{"compound": "4H-SiC", "space_group": "P63mc", "system": "B on C's site next to P on Si's site, 4H polytype, charge +1, spin 1/2, on the quasi-cubic site of C and the quasi-cubic site of Si, about C1 symmetry, nucleus: Si with 3 C at 1.87 to 1.91 Å and 1 B at 2.00 Å, 2.0 Å from the atom with the most spin", "method": "DD-PBE0 on HSE06 geometries", "atomic spin population (Voronoi partitioning) [electrons]": 0.054}
{"compound": "cubic Y2O3", "space_group": "Ia-3", "system": "Sn on Y's site, charge 0, spin 1/2, on the Y site with 6 O at a mean 2.28 Å, about S6 symmetry, nucleus: Y with 6 O at 2.28 to 2.29 Å, 5.3 Å from the atom with the most spin, mean of 6 alike", "method": "r²SCAN on HSE06 geometries", "remark": "this charge is never the stable one", "atomic spin population (Voronoi partitioning) [electrons]": 0.001}
{"compound": "α-quartz silicon dioxide", "system": "gallium-tin pair (Ga_Si–Sn_Si), charge 0, spin 1/2, about C1 symmetry, nucleus: Si with 4 O at 1.60 to 1.62 Å, 3.79 Å from the atom with the most spin", "method": "r²SCAN on HSE06 geometries", "atomic spin population (Voronoi partitioning) [electrons]": -0.001}
{"compound": "monoclinic HfO2", "space_group": "P21/c", "system": "La on Hf's site next to Ta on Hf's site, charge -1, spin 1/2, about C1 symmetry, nucleus: La with 7 O at 2.25 to 2.45 Å, part of the defect, 3.35 Å from the atom with the most spin", "method": "DD-PBE0 on HSE06 geometries", "atomic spin population (Voronoi partitioning) [electrons]": 0.002}
{"compound": "diamond cubic silicon", "space_group": "Fd-3m, no. 227", "system": "platinum-sulfur pair (Pt_Si–S_Si), charge -1, spin 1/2, about Cs symmetry, nucleus: Pt with 4 Si at 2.35 to 2.79 Å and 1 S at 2.40 Å, part of the defect and with the most spin", "method": "DD-PBE0 on HSE06 geometries", "remark": "this charge is never the stable one", "atomic spin population (Voronoi partitioning) [electrons]": 0.217}
{"compound": "alpha-aluminium oxide", "space_group": "R-3c, no. 167", "system": "technetium at the aluminum position, charge +1, spin 3/2, about C3 symmetry, nucleus: Tc with 6 O at 1.96 to 2.00 Å, part of the defect and with the most spin", "method": "r²SCAN on HSE06 geometries", "atomic spin population (Voronoi partitioning) [electrons]": 2.330}
{"compound": "cubic diamond (carbon)", "system": "substitutional sulfur, charge -1, spin 1/2, about C2v symmetry, nucleus: C with 4 C at 1.52 to 1.55 Å, 2.54 Å from the atom with the most spin, mean of 2 alike", "method": "r²SCAN on HSE06 geometries", "remark": "probably depends on the cell's size", "atomic spin population (Voronoi partitioning) [electrons]": 0.009}
{"compound": "zinc-blende SiGe", "space_group": "F-43m", "system": "interstitial vanadium (V, which isn't a vacancy), an ordered alloy, charge +1, spin 2, about Td symmetry, nucleus: Si with 4 Ge at 2.40 Å, 6.06 Å from the atom with the most spin, mean of 12 alike", "method": "DD-PBE0 on HSE06 geometries", "remark": "the ground state is unsure; a mean over unlike nuclei or directions", "atomic spin population (Voronoi partitioning) [electrons]": 0.009}
{"compound": "ordered Hf0.5Zr0.5O2", "space_group": "Pc, no. 7", "system": "aluminum-fluorine pair (Al_Zr–F_O), polar orthorhombic phase, Hf and Zr in alternate (001) planes, charge -1, spin 1/2, on the O site with 1 Hf and 2 Zr at a mean 2.11 Å, about C1 symmetry, nucleus: Hf with 7 O at 2.05 to 2.25 Å, 3.44 Å from the atom with the most spin", "method": "DD-PBE0 on HSE06 geometries", "atomic spin population (Voronoi partitioning) [electrons]": 0.017}
{"compound": "beta-Si3N4", "space_group": "P63/m", "system": "Si on N's site next to Ti on Si's site, charge 0, spin 1/2, on the N site with 3 Si at a mean 1.73 Å, about Cs symmetry, nucleus: Si with 4 N at 1.71 to 1.75 Å, 3.48 Å from the atom with the most spin, mean of 2 alike", "method": "PBEsol on HSE06 geometries", "atomic spin population (Voronoi partitioning) [electrons]": 0.004}
{"compound": "hafnon (hafnium orthosilicate)", "system": "lanthanum-vacancy pair (La_Hf–V_O), charge 0, spin 1/2, about Cs symmetry, nucleus: Hf with 8 O at 2.09 to 2.27 Å, 3.62 Å from the atom with the most spin", "method": "PBEsol on HSE06 geometries", "remark": "this charge is never the stable one", "atomic spin population (Voronoi partitioning) [electrons]": 0.011}
{"compound": "Si2N2O", "space_group": "Cmc21", "system": "C on N's site next to C on N's site, charge 0, spin 1, about C1 symmetry, nucleus: Si with 1 O at 1.62 Å, 2 N at 1.72 to 1.73 Å and 1 C at 1.80 Å, 4.15 Å from the atom with the most spin", "method": "DD-PBE0 on HSE06 geometries", "atomic spin population (Voronoi partitioning) [electrons]": 0.015}
{"compound": "monoclinic gallia", "system": "calcium-silicon pair (Ca_Ga–Si_Ga), charge +1, spin 1/2, on the Ga site with 4 O at a mean 1.84 Å and the Ga site with 6 O at a mean 2.00 Å, about C1 symmetry, nucleus: Si with 4 O at 1.62 to 1.66 Å, part of the defect, 4.82 Å from the atom with the most spin", "method": "PBEsol on HSE06 geometries", "atomic spin population (Voronoi partitioning) [electrons]": 0.000}
{"compound": "wurtzite aluminum nitride", "system": "scandium-zirconium pair (Sc_Al–Zr_Al), charge -1, spin 1, about Cs symmetry, nucleus: Zr with 5 N at 2.09 to 2.71 Å, part of the defect and with the most spin", "method": "r²SCAN on HSE06 geometries", "atomic spin population (Voronoi partitioning) [electrons]": 0.826}
{"compound": "diamond-cubic Ge", "space_group": "Fd-3m", "system": "In on Ge's site next to S on Ge's site, at the measured lattice, charge 0, spin 1/2, about C3v symmetry, nucleus: In with 3 Ge at 2.56 Å and 1 S at 2.65 Å, part of the defect, 4.03 Å from the atom with the most spin", "method": "DD-PBE0 on HSE06 geometries", "remark": "the cell is far too small for this state; sensitive to the k-mesh", "atomic spin population (Voronoi partitioning) [electrons]": 0.008}
{"compound": "hexagonal lanthanum(III) oxide", "system": "silicon-vacancy pair (Si_La–V_La), charge -1, spin 1/2, about C1 symmetry, nucleus: La with 7 O at 2.26 to 2.93 Å, 2.51 Å from the atom with the most spin", "method": "HSE", "remark": "this charge is never the stable one", "atomic spin population (Voronoi partitioning) [electrons]": -0.005, "N_d↑ − N_d↓ in the atom's PAW sphere [electrons]": -0.003, "f-orbital spin population in the atom's PAW sphere [electrons]": -0.001}
{"compound": "anatase TiO2", "space_group": "I41/amd", "system": "Ni on Ti's site, charge +2, spin 1, about C2 symmetry, nucleus: Ni with 6 O at 1.84 to 1.86 Å, part of the defect, 1.84 Å from the atom with the most spin", "method": "DD-PBE0 on HSE06 geometries", "remark": "a lower, rearranged state exists", "atomic spin population (Voronoi partitioning) [electrons]": 0.052}
{"compound": "α-gallium(III) nitride", "system": "manganese-fluorine pair (Mn_Ga–F_i), charge +1, spin 1, about Cs symmetry, nucleus: F with 1 Mn at 1.85 Å and 2 Ga at 2.03 Å, part of the defect, 1.85 Å from the atom with the most spin", "method": "PBEsol on HSE06 geometries", "remark": "may be spin-contaminated", "atomic spin population (Voronoi partitioning) [electrons]": 0.007}
{"compound": "zinc-blende gallium(III) phosphide", "system": "platinum at the gallium position, charge -2, spin 1/2, about Cs symmetry, nucleus: P with 4 Ga at 2.35 to 2.38 Å, 5.87 Å from the atom with the most spin, mean of 4 alike", "method": "HSE", "atomic spin population (Voronoi partitioning) [electrons]": 0.021, "atomic s spin population ρ_s (PAW sphere) [electrons]": 0.003, "p contribution to the site's PAW-sphere spin magnetisation [electrons]": 0.011}
{"compound": "zinc-blende gallium(III) arsenide", "system": "iridium at the gallium position, charge 0, spin 1, about Cs symmetry, nucleus: Ga with 4 As at 2.45 Å, 4.05 Å from the atom with the most spin, mean of 2 alike", "method": "DD-PBE0 on HSE06 geometries", "remark": "the ground state is unsure", "atomic spin population (Voronoi partitioning) [electrons]": 0.030}
{"compound": "m-zirconium oxide", "system": "carbon-titanium pair (C_O–Ti_Zr), charge -1, spin 1/2, on the O site with 4 Zr at a mean 2.21 Å, about C1 symmetry, nucleus: Ti with 6 O at 1.91 to 2.42 Å and 1 C at 1.99 Å, part of the defect, 1.99 Å from the atom with the most spin", "method": "HSE", "remark": "this charge is never the stable one", "atomic spin population (Voronoi partitioning) [electrons]": -0.029, "atomic s spin population ρ_s (PAW sphere) [electrons]": -0.001, "p contribution to the site's PAW-sphere spin magnetisation [electrons]": -0.001, "N_d↑ − N_d↓ in the atom's PAW sphere [electrons]": -0.032}
{"compound": "rutile SnO2", "space_group": "P42/mnm", "system": "Ag on Sn's site, charge -1, spin 1, about D2h symmetry, nucleus: Sn with 6 O at 2.02 to 2.08 Å, 3.19 Å from the atom with the most spin, mean of 2 alike", "method": "PBEsol on HSE06 geometries", "atomic spin population (Voronoi partitioning) [electrons]": 0.001}